At the ωB97M-V//ωB97X-D3(BJ) level, the breakup of free Rh(C2H4)(CO)⁺ into the C2H4⁺ fragment ion and its neutral partner Rh(CO) (remark: not checked against measurements; unsure, as CCSD(T) disagrees; a ground state's spin is unsure) shows a dissociation energy at 0 K of 4.20 eV.

According to ωB97M-V//ωB97X-D3(BJ), the gas-phase dissociation GeCl3(StBu)⁺ → GeCl2(StBu) + Cl⁺ (remark: not checked against measurements) has a dissociation energy at 0 K of 7.66 eV.

At the ωB97M-V//ωB97X-D3(BJ) level, the Sn(SiH3)⁺ + H dissociation channel of the isolated, rearranged SnH(SiH3)⁺ ion (remark: not checked against measurements) shows a dissociation energy at 0 K of 2.33 eV.

At the ωB97M-V//ωB97X-D3(BJ) level, the gas-phase dissociation C2F3⁺ → C2F2⁺ + F (parent molecule: trifluorovinyl radical) (remark: not checked against measurements; a ground state's spin is unsure) shows a dissociation energy at 0 K of 4.17 eV.